DFT results

When TiCo<sub>2</sub>Al<sub>2</sub> in #139 (4 GPa) is calculated with optB86b-vdW, the volume is 12.8 Å³/atom.
We ran mBEEF on Ti<sub>3</sub>MoSi<sub>2</sub> in #123 and found that its density of states within about 0.2 eV of the Fermi level is 0.584 states/eV per atom.
We ran r2SCAN on Ag<sub>2</sub>S (silver sulfide) in #63 (remark: doubtful) and found that its lattice constant a is 4.745 Å.
When NbPtAg<sub>4</sub> in #216 is calculated with PET-OMat-S (machine-learned potential), the formation energy is 0.31 eV/atom.
We ran SevenNet-l3i5 (machine-learned potential) on Rb2PdF6 in P-3m1 and found that its formation energy is -2.14 eV/atom.
When In6GaP3As4 in R3m is calculated with PET-OMat-S (machine-learned potential), the lowest optical phonon at the zone centre (negative if imaginary) is 26.84 cm⁻¹.
We ran optB88-vdW on Ca<sub>2</sub>Cu<sub>2</sub>AsSb in #38 and found that its volume is 22.3 Å³/atom.
We ran MACE-MPA-0 (machine-learned potential) on HfCu<sub>4</sub>Ga in #216 and found that its lowest optical phonon at the zone centre (negative if imaginary) is 70.89 cm⁻¹.
When AgGa3As2Te2 in P-4m2 is calculated with PBEsol, the elastic constant C44 is 27.71 GPa, the Poisson's ratio (Hill average) is 0.321, the longitudinal speed of sound in a polycrystal is 3.929 km/s, the transverse speed of sound in a polycrystal is 2.017 km/s and the elastic Debye temperature is 226.5 K.
When K<sub>2</sub>PtSe<sub>2</sub> in #71 (applied [100]–[010] shear of +1.5%) is calculated with PBEsol (remark: without LO-TO splitting), the highest zone-center phonon frequency is 220 cm-1.
We ran PBEsol on Ti2PdB2 in Cmmm and found that its bulk modulus is 216 GPa.
When WF<sub>5</sub> (tungsten pentafluoride) in #15 (+2.4% biaxial strain in (001), no Poisson relaxation) is calculated with r²SCAN+rVV10, the calculated band gap is 0.00 eV.